DFT results

We ran r²SCAN on rhombohedral Sc2SiTe in No. 160 (lattice parameters set to Sc2GeTe values) and found that its in-plane ρλ product is 69.52 10⁻¹⁶ Ω m² and its out-of-plane (c-axis) ρλ product is 48.30 10⁻¹⁶ Ω m².
We ran r²SCAN on tetragonal In2TeSe in No. 99 and found that its in-plane ρλ product is 12.30 10⁻¹⁶ Ω m² and its out-of-plane (c-axis) ρλ product is 21.17 10⁻¹⁶ Ω m².
We ran optPBE-vdW on rock-salt titanium nitride (ε_biax = +1% in the (001) plane) and found that its in-plane ρλ product is 6.258 10⁻¹⁶ Ω m², its out-of-plane (c-axis) ρλ product is 6.074 10⁻¹⁶ Ω m², its ΔE vs. the undeformed cell is 3.708 meV atom⁻¹ and its avg. in-plane stress (+ = tension) is 6.132 GPa.
We ran GGA-PBEsol on Mg2PtZn in Fm-3m and found that its in-plane ρλ product is 9.341 10⁻¹⁶ Ω m² and its out-of-plane (c-axis) ρλ product is 9.454 10⁻¹⁶ Ω m².
We ran GGA-PBEsol on 9R copper and found that its in-plane ρλ product is 6.719 10⁻¹⁶ Ω m² and its out-of-plane (c-axis) ρλ product is 6.990 10⁻¹⁶ Ω m².
When NiAs-type titanium arsenide (at 6 GPa) is calculated with GGA-PBEsol, the in-plane ρλ product is 16.39 10⁻¹⁶ Ω m² and the out-of-plane (c-axis) ρλ product is 8.806 10⁻¹⁶ Ω m².
When tetragonal ZnTi4 in No. 139 is calculated with GGA-PBEsol, the in-plane ρλ product is 8.143 10⁻¹⁶ Ω m², the out-of-plane (c-axis) ρλ product is 20.35 10⁻¹⁶ Ω m², the Poisson's ratio (Hill) is 0.336, the polycrystalline longitudinal elastic wave velocity vl is 5.698 km/s, the shear sound speed (polycrystalline) is 2.834 km/s and the Debye temperature from elastic constants is 375.8 K.
When trigonal Zn2Pt2Si in No. 164 is calculated with GGA-PBEsol, the in-plane ρλ product is 9.985 10⁻¹⁶ Ω m², the out-of-plane (c-axis) ρλ product is 14.65 10⁻¹⁶ Ω m², the Poisson's ratio (Hill) is 0.372, the polycrystalline longitudinal elastic wave velocity vl is 4.416 km/s, the shear sound speed (polycrystalline) is 1.990 km/s and the Debye temperature from elastic constants is 268.5 K.
We ran GGA-PBEsol on tetragonal WTa2C2Si in No. 107 and found that its in-plane ρλ product is 9.295 10⁻¹⁶ Ω m², its out-of-plane (c-axis) ρλ product is 108.9 10⁻¹⁶ Ω m², its Poisson's ratio (Hill) is 0.272, its polycrystalline longitudinal elastic wave velocity vl is 5.709 km/s, its shear sound speed (polycrystalline) is 3.196 km/s and its Debye temperature from elastic constants is 447.9 K.
We ran GGA-PBEsol on hexagonal Zn2Hf in No. 191 and found that its in-plane ρλ product is 11.36 10⁻¹⁶ Ω m² and its out-of-plane (c-axis) ρλ product is 8.342 10⁻¹⁶ Ω m².
We ran r²SCAN on Zr2PdGe in P4/mmm and found that its in-plane ρλ product is 8.172 10⁻¹⁶ Ω m² and its out-of-plane (c-axis) ρλ product is 18.85 10⁻¹⁶ Ω m².
When tetragonal AgY2Mg in No. 99 is calculated with r²SCAN, the in-plane ρλ product is 10.83 10⁻¹⁶ Ω m² and the out-of-plane (c-axis) ρλ product is 16.15 10⁻¹⁶ Ω m².
We ran r²SCAN on tetragonal AlZnCuAu in No. 99 and found that its in-plane ρλ product is 10.35 10⁻¹⁶ Ω m² and its out-of-plane (c-axis) ρλ product is 12.21 10⁻¹⁶ Ω m².
When tetragonal CuAg2W in No. 139 (lattice parameters set to WRh2Cu values) is calculated with r²SCAN, the in-plane ρλ product is 11.09 10⁻¹⁶ Ω m² and the out-of-plane (c-axis) ρλ product is 16.29 10⁻¹⁶ Ω m².
We ran r²SCAN on rhombohedral Y2SiSe in No. 166 (lattice parameters set to Sc2SiSe values) and found that its in-plane ρλ product is 27.94 10⁻¹⁶ Ω m² and its out-of-plane (c-axis) ρλ product is 57.23 10⁻¹⁶ Ω m².
When tetragonal Ti3Si in No. 139 is calculated with r²SCAN, the in-plane ρλ product is 12.11 10⁻¹⁶ Ω m² and the out-of-plane (c-axis) ρλ product is 14.71 10⁻¹⁶ Ω m².
We ran GGA-PBEsol on tetragonal CuAg2 in No. 139 and found that its in-plane ρλ product is 8.231 10⁻¹⁶ Ω m² and its out-of-plane (c-axis) ρλ product is 8.561 10⁻¹⁶ Ω m².
We ran r2SCAN+D3(BJ)-ATM on trigonal Y2C (diyttrium carbide) in No. 164 and found that its in-plane ρλ product is 15.77 10⁻¹⁶ Ω m² and its out-of-plane (c-axis) ρλ product is 34.83 10⁻¹⁶ Ω m².
We ran r²SCAN on tetragonal IrNiRu in No. 107 (lattice parameters set to RuNiCu values) and found that its in-plane ρλ product is 4.062 10⁻¹⁶ Ω m² and its out-of-plane (c-axis) ρλ product is 5.326 10⁻¹⁶ Ω m².
We ran GGA-PBEsol on tetragonal ZnPtTi4 in No. 123 and found that its in-plane ρλ product is 9.454 10⁻¹⁶ Ω m², its out-of-plane (c-axis) ρλ product is 22.72 10⁻¹⁶ Ω m², its Poisson's ratio (Hill) is 0.307, its polycrystalline longitudinal elastic wave velocity vl is 5.352 km/s, its shear sound speed (polycrystalline) is 2.826 km/s and its Debye temperature from elastic constants is 376.4 K.
We ran GGA-PBEsol on tetragonal NiZrSi in No. 139 and found that its in-plane ρλ product is 15.04 10⁻¹⁶ Ω m², its out-of-plane (c-axis) ρλ product is 8.292 10⁻¹⁶ Ω m², its Poisson's ratio (Hill) is 0.253, its polycrystalline longitudinal elastic wave velocity vl is 6.765 km/s, its shear sound speed (polycrystalline) is 3.893 km/s and its Debye temperature from elastic constants is 524.1 K.
We ran GGA-PBEsol on rhombohedral Al4CuIr in No. 166 and found that its in-plane ρλ product is 10.10 10⁻¹⁶ Ω m², its out-of-plane (c-axis) ρλ product is 14.32 10⁻¹⁶ Ω m², its Poisson's ratio (Hill) is 0.323, its polycrystalline longitudinal elastic wave velocity vl is 5.414 km/s, its shear sound speed (polycrystalline) is 2.766 km/s and its Debye temperature from elastic constants is 364.2 K.
We ran SG4 on Ni3Ge in I4/mmm and found that its in-plane ρλ product is 11.71 10⁻¹⁶ Ω m² and its out-of-plane (c-axis) ρλ product is 5.555 10⁻¹⁶ Ω m².
We ran r²SCAN on tetragonal NiNb in No. 123 and found that its in-plane ρλ product is 5.946 10⁻¹⁶ Ω m² and its out-of-plane (c-axis) ρλ product is 6.511 10⁻¹⁶ Ω m².